Compound & Space group & Method & Result \\
\hline
silver cadmium tin sulfide Ag2CdSnS4 & Pmn21 & r2SCAN+rVV10 shifted to the HSE06 gap & refractive index n (λ → ∞) 2.49; high-frequency dielectric constant ε∞ 6.22; real part of the complex refractive index at 589 nm 2.67; long-wavelength birefringence 0.075; optical anisotropy Δn (589 nm) 0.205; direct absorption edge (α = 1 μm⁻¹) 1.53 eV \\
sodium lithium strontium hydride NaLiSr2H6 & Fm-3m & r2SCAN shifted to the HSE06 gap & refractive index n (λ → ∞) 1.97; high-frequency dielectric constant ε∞ 3.89; real part of the complex refractive index at 589 nm 2.06; direct absorption edge (α = 1 μm⁻¹) 3.83 eV; calculated onset energy in excess of the band gap Eg 1.15 eV; direct absorption edge (α = 10 μm⁻¹) 4.34 eV \\
C6H6N10O10 & P21/c & r2SCAN+rVV10 shifted to the HSE06 gap & refractive index n (λ → ∞) 1.90; high-frequency dielectric constant ε∞ 3.59; real part of the complex refractive index at 589 nm 2.06; long-wavelength birefringence 0.318; optical anisotropy Δn (589 nm) 0.427; Abbe number 5.0 \\
NaRuP2O8 & R-3 & r2SCAN shifted to the HSE06 gap & refractive index n (λ → ∞) 2.14; high-frequency dielectric constant ε∞ 4.60; real part of the complex refractive index at 589 nm 2.63; long-wavelength birefringence 0.025; optical anisotropy Δn (589 nm) 0.379; direct absorption edge (α = 1 μm⁻¹) 2.12 eV \\
Fe3OF5 & P1 & r2SCAN+U shifted to the HSE06 gap & refractive index n (λ → ∞) 1.74; high-frequency dielectric constant ε∞ 3.04; real part of the complex refractive index at 589 nm 1.80; long-wavelength birefringence 0.141; optical anisotropy Δn (589 nm) 0.203; direct absorption edge (α = 1 μm⁻¹) 1.88 eV \\
Ho2CuGe4O12 & P-1 & r2SCAN shifted to the HSE06 gap & refractive index n (λ → ∞) 1.74; high-frequency dielectric constant ε∞ 3.02; real part of the complex refractive index at 589 nm 1.76; long-wavelength birefringence 0.065; optical anisotropy Δn (589 nm) 0.070; Abbe number 57 \\
strontium praseodymium copper telluride SrPrCuTe3 & Cmcm & r2SCAN+rVV10 shifted to the HSE06 gap & refractive index n (λ → ∞) 2.88; high-frequency dielectric constant ε∞ 8.29; real part of the complex refractive index at 589 nm 3.33; long-wavelength birefringence 0.085; optical anisotropy Δn (589 nm) 0.185; direct absorption edge (α = 1 μm⁻¹) 1.62 eV \\
rubidium lanthanum gallium oxide Rb2LaGaO4 & I-4 & r2SCAN shifted to the HSE06 gap & refractive index n (λ → ∞) 1.74; high-frequency dielectric constant ε∞ 3.04; real part of the complex refractive index at 589 nm 1.77; long-wavelength birefringence 0.028; optical anisotropy Δn (589 nm) 0.028; Abbe number 38 \\